{"formula": "La2Ti2O7 (lanthanum dititanate)", "sg": "P2_1", "xc": "r²SCAN", "distance between the nearest titanium and oxygen atoms [Å]": 1.77, "distance between the nearest lanthanum and oxygen atoms [Å]": 2.39}
{"formula": "GaAlSe3", "sg": "Cc", "xc": "r2SCAN+rVV10", "distance between the nearest aluminum and selenium atoms [Å]": 2.32, "distance between the nearest gallium and selenium atoms [Å]": 2.34}
{"formula": "perovskite sodium nickel fluoride", "xc": "r2SCAN+U", "distance between the nearest nickel and fluorine atoms [Å]": 2.01, "distance between the nearest sodium and fluorine atoms [Å]": 2.26}
{"formula": "Ba7MnFe6F34", "sg": "C2/m", "xc": "r2SCAN+U", "distance between the nearest iron and fluorine atoms [Å]": 1.91, "distance between the nearest manganese and fluorine atoms [Å]": 2.03, "distance between the nearest barium and fluorine atoms [Å]": 2.61}
{"formula": "La2ThS5", "sg": "Pnma", "xc": "r²SCAN", "distance between the nearest thorium and sulfur atoms [Å]": 2.75, "distance between the nearest lanthanum and sulfur atoms [Å]": 2.94}
{"formula": "farringtonite Mg3(PO4)2", "sg": "P21/c", "xc": "r²SCAN", "distance between the nearest phosphorus and oxygen atoms [Å]": 1.53, "distance between the nearest magnesium and oxygen atoms [Å]": 1.97}
{"formula": "TiMoTe3F", "sg": "P3m1", "xc": "r2SCAN+rVV10", "distance between the nearest titanium and fluorine atoms [Å]": 2.27, "distance between the nearest molybdenum and tellurium atoms [Å]": 2.70, "distance between the nearest titanium and tellurium atoms [Å]": 2.74}
{"formula": "tetragonal zirconium oxysulfide", "sg": "P4/nmm", "xc": "r²SCAN", "distance between the nearest zirconium and oxygen atoms [Å]": 2.19, "distance between the nearest zirconium and sulfur atoms [Å]": 2.76}
{"formula": "Heusler LuPd2Sn", "xc": "r²SCAN", "distance between the nearest lutetium and palladium atoms [Å]": 2.89, "distance between the nearest palladium and tin atoms [Å]": 2.89}
{"formula": "Sr2MnSn2O8", "sg": "C2/m", "xc": "r2SCAN+U", "distance between the nearest manganese and oxygen atoms [Å]": 1.92, "distance between the nearest tin and oxygen atoms [Å]": 2.04, "distance between the nearest strontium and oxygen atoms [Å]": 2.44}
{"formula": "Pb2LuAl3O8", "sg": "Pn-3m", "xc": "r²SCAN", "distance between the nearest aluminum and oxygen atoms [Å]": 1.73, "distance between the nearest lutetium and oxygen atoms [Å]": 2.22, "distance between the nearest lead and oxygen atoms [Å]": 2.35}
{"formula": "alpha-strontium phosphate", "sg": "R-3m", "xc": "r²SCAN", "distance between the nearest phosphorus and oxygen atoms [Å]": 1.53, "distance between the nearest strontium and oxygen atoms [Å]": 2.44}